## SiH(NMe2)3 adsorbed on fluorinated rutile SnO2(110), with 4.7 terminal F and 4.7 bridging F per nm², coverage 0.78 per nm², intact
RPBE-D3//r²SCAN+rVV10 results
remark: not checked against measurements; the gap nearly closes, so it's sensitive to the cell and method; depends on the slab's thickness; at best metastable, as a reacted form is lower in r2SCAN+rVV10
adsorption energy (negative if bound): -1.65 eV

## CH3 adsorbed on Ir(211) precovered with 1.6 hfac per nm², 1.82 nm² cell, hfac: hexafluoroacetylacetonate
r²SCAN+rVV10//rev-vdW-DF2 results
remark: the same calculation in rev-vdW-DF2 missed its lab check on clean surfaces
adsorption energy (negative if bound): -2.77 eV

## Ru(acac)2(CO)2 adsorbed on Ru(0001) precovered with 12.6 Si per nm², 1.59 nm² cell, acac: acetylacetonate
r²SCAN+rVV10//rev-vdW-DF2 results
remark: the same calculation in rev-vdW-DF2 missed its lab check on clean surfaces; the surface itself rearranges; an adsorbed state may be short-lived; the layer has a lower arrangement that the search missed; the search may have missed a lower arrangement of the layer
adsorption energy (negative if bound): -1.39 eV
change in adsorption energy from the clean surface (positive if weaker): 2.31 eV

## SiMe3(NMe2) adsorbed on Ge(110), with one H on each top Ge atom, coverage 0.74 per nm², intact
RPBE-D3//r²SCAN+rVV10 results
remark: not checked against measurements
adsorption energy (negative if bound): -0.43 eV

## MoF6 on Si-terminated tetragonal MoSi2(112) in the presence of preadsorbed hydrogen (7.3 × 10¹⁴ atoms/cm²), 1.24 nm² cell
RPBE//rev-vdW-DF2 results
remark: the same calculation in rev-vdW-DF2 missed its lab check on clean surfaces; the layer rearranges into a higher form than its reference, and a lower one may exist; a ligand has nearly left the adsorbed molecule
adsorption energy (negative if bound): -1.31 eV
change in adsorption energy from the clean surface (positive if weaker): 0.61 eV

## H2O adsorbate on Mo(110) precovered with ethylcyclopentadienyl at an areal density of 2.3 nm⁻², 1.75 nm² cell
r²SCAN+rVV10//rev-vdW-DF2 results
remark: the same calculation in rev-vdW-DF2 missed its lab check on clean surfaces
adsorption energy (negative if bound): -0.48 eV

## SiH2Cl2 on cubic (zinc-blende) ZnS(110) precovered with one H2S per top Zn site, of which one third is dissociated as SH + H, coverage 0.82 per nm², intact
rev-vdW-DF2//r²SCAN+rVV10 results
remark: not checked against measurements
adsorption energy (negative if bound): -0.38 eV

## Al(Me-amd)Cl2* on mixed Al/Ru-terminated RuAl(110), Me-amd: N,N'-dimethylacetamidinate
r²SCAN+rVV10//rev-vdW-DF2 results
remark: the same calculation in rev-vdW-DF2 missed its lab check; the slab's lower magnetic state isn't used
adsorption energy (negative if bound): -2.48 eV
formation energy (against Al(s), CH4(g), NH3(g), HCl(g) and H2(g)): -1.08 eV

## pyridine on the bare InAs(110) surface, coverage 0.64 per nm², intact
r²SCAN+rVV10 results
remark: this method missed its lab check
adsorption energy (negative if bound): -1.25 eV

## AlF2I* on Al-terminated NiAl(100)
r²SCAN+rVV10//rev-vdW-DF2 results
remark: the same calculation in rev-vdW-DF2 missed its lab check
adsorption energy (negative if bound): -3.16 eV
formation energy (against Al(s), HF(g), HI(g) and H2(g)): -6.63 eV

## SiMe3(NHSiMe3) adsorbed on amorphous HfO2 with 6.7 F per nm², coverage 0.84 per nm², intact
RPBE-D3//r²SCAN+rVV10 results
remark: not checked against measurements; one small patch, and a learned potential made the glass; the surface is metastable, as it has a lower form
adsorption energy (negative if bound): -1.32 eV

## Cu(Me-amd) adsorbed on Al/Cu-terminated θ-CuAl2(101), Me-amd: N,N'-dimethylacetamidinate
rev-vdW-DF2 results
remark: this method missed its lab check
adsorption energy (negative if bound): -4.76 eV
formation energy (against Cu(s), CH4(g), NH3(g) and H2(g)): 2.74 eV

## GaMe3 adsorbed on hydroxylated monoclinic ZrO2(-111), with 2.3 terminal OH, 2.3 bridging OH and 2.3 H2O per nm², coverage 0.75 per nm², intact
HSE06-D3//r²SCAN+rVV10 results
remark: not checked against measurements; a bond of the surface opens
adsorption energy (negative if bound): -1.15 eV

## CoCp2 adsorbed on Si(100)-(2×1), with one NH2 and one H on each dimer, and every NH2 on the same side of the row, coverage 0.85 per nm², intact
rev-vdW-DF2//r²SCAN+rVV10 results
remark: not checked against measurements
adsorption energy (negative if bound): -0.58 eV

## NH3* on F-precovered Rh(111), 11.9 F nm⁻², 1.01 nm² cell
RPBE//rev-vdW-DF2 results
remark: the same calculation in rev-vdW-DF2 missed its lab check on clean surfaces
adsorption energy (negative if bound): -1.57 eV
change in adsorption energy from the clean surface (positive if weaker): -0.98 eV

## SiH2Cl2 adsorbed on Si-terminated C54-TiSi2(111) precovered with 15.4 F per nm², 1.36 nm² cell
RPBE//rev-vdW-DF2 results
remark: the same calculation in rev-vdW-DF2 missed its lab check on clean surfaces; the surface itself rearranges; the layer rearranges into a lower form than its reference; may include a further rebuilding of the surface
adsorption energy (negative if bound): 0.19 eV

## SiH2I2 adsorbed on Si-terminated Mo3Si(110) precovered with 5.9 I per nm², 1.35 nm² cell
optB88-vdW//rev-vdW-DF2 results
remark: the same calculation in rev-vdW-DF2 missed its lab check on clean surfaces
adsorption energy (negative if bound): -0.52 eV

## AlH(CH3)2 adsorbed on Al-terminated Al3Ti(110) precovered with 15.0 F per nm², 1.4 nm² cell
RPBE//rev-vdW-DF2 results
remark: the same calculation in rev-vdW-DF2 missed its lab check on clean surfaces; the surface itself rearranges; an adsorbed state may be short-lived; the layer has a lower arrangement that the search missed; may include a further rebuilding of the surface
adsorption energy (negative if bound): -0.16 eV

## PtCl2(CO)2 adsorbed on Si-terminated PtSi(011) (axes b < a < c) precovered with 17.7 Pt per nm², 1.58 nm² cell
optB88-vdW//rev-vdW-DF2 results
remark: the same calculation in rev-vdW-DF2 missed its lab check on clean surfaces; the surface itself rearranges; an adsorbed state may be short-lived
adsorption energy (negative if bound): -2.78 eV

## OH adsorbed on hydroxylated wurtzite ZnO(0001), with 5.6 bridging OH per nm², coverage 0.92 per nm², intact
rev-vdW-DF2//r²SCAN+rVV10 results
remark: not checked against measurements; a self-trapped state could be lower; the gap nearly closes, so it's sensitive to the cell and method; the slab has an unscreened polarization field; a bond of the surface opens
adsorption energy (negative if bound): -1.94 eV

## NO on unpassivated GaN(10-10), coverage 1.01 per nm², intact
RPBE-D3//r²SCAN+rVV10 results
remark: not checked against measurements
adsorption energy (negative if bound): -0.65 eV

## PF3 adsorbed on Ru/Si-terminated CsCl-type RuSi(110) precovered with 6.2 P per nm², 0.97 nm² cell
rev-vdW-DF2 results
remark: this method missed its lab check on clean surfaces
adsorption energy (negative if bound): -0.78 eV
change in adsorption energy from the clean surface (positive if weaker): 0.77 eV

## WCl5 adsorbate on tetragonal WSi2(112) (Si termination) precovered with CH3 at 4.8 nm⁻², 1.24 nm² cell
r²SCAN+rVV10//rev-vdW-DF2 results
remark: the same calculation in rev-vdW-DF2 missed its lab check on clean surfaces; an adsorbed state may be short-lived
adsorption energy (negative if bound): -0.71 eV

## ZrCl4 adsorbed on an amorphous Si3N4 surface carrying 4.3 F and 4.3 NH per nm², coverage 0.86 per nm², intact
HSE06-D3//r²SCAN+rVV10 results
remark: not checked against measurements; one small patch, and a learned potential made the glass; the surface is metastable, as it has a lower form
adsorption energy (negative if bound): -1.16 eV